With DFT (r2SCAN), we obtain for cubic Ca2RhH6 in Fm-3m, cubic a density of 3.38 g cm⁻³, an energy above the convex hull of competing phases of -7 meV atom⁻¹, a cohesive energy E_c of 3.27 eV atom⁻¹ and a DOS at the Fermi level of 0.15 per eV per atom.